{"compound": "hexagonal TaSi2", "space_group": "P6222, #180", "system": "B trapped at a vacancy of Ta, B at a site neighboring 4 Si", "method": "PBEsol on rescaled r2SCAN geometries", "remark": "not checked against measurements", "interstitial B–vacancy binding energy without zero-point correction (positive = attractive) [eV]": 0.55, "B–vacancy binding energy (relative to interstitial B, positive for attraction, with r2SCAN ZPE correction) [eV]": 0.54}
{"compound": "hexagonal VSi2", "space_group": "P6222, #180", "system": "B trapped at a vacancy of V, boron with 4 Si and 3 V in its coordination shell", "method": "RPBE on rescaled r2SCAN geometries", "remark": "not checked against measurements", "interstitial B–vacancy binding energy without zero-point correction (positive = attractive) [eV]": 0.41, "B–vacancy binding energy (relative to interstitial B, positive for attraction, with r2SCAN ZPE correction) [eV]": 0.40}
{"compound": "orthorhombic MoN", "space_group": "Pnma, #62", "system": "B trapped at a vacancy of N, B at a site neighboring 6 Mo", "method": "RPBE on rescaled r2SCAN geometries", "remark": "not checked against measurements", "interstitial B–vacancy binding energy without zero-point correction (positive = attractive) [eV]": 4.01, "B–vacancy binding energy (relative to interstitial B, positive for attraction, with r2SCAN ZPE correction) [eV]": 4.01}
{"compound": "cubic WN", "space_group": "Pm-3m, #221", "system": "B trapped at a vacancy of W, B at a site neighboring 3 N", "method": "PBEsol on rescaled r2SCAN geometries", "remark": "not checked against measurements", "interstitial B–vacancy binding energy without zero-point correction (positive = attractive) [eV]": 0.97, "B–vacancy binding energy (relative to interstitial B, positive for attraction, with r2SCAN ZPE correction) [eV]": 0.97}
{"compound": "orthorhombic ZrSi2", "space_group": "Cmcm, #63", "system": "B trapped at a vacancy of Zr, 3 Si and 1 Zr around the B atom, Si of the host moved out of lattice position", "method": "r²SCAN", "remark": "not checked against measurements", "interstitial B–vacancy binding energy without zero-point correction (positive = attractive) [eV]": 1.45, "binding energy E_b between the vacancy and the B interstitial (zero-point vibrations included, positive if binding is favourable) [eV]": 1.45}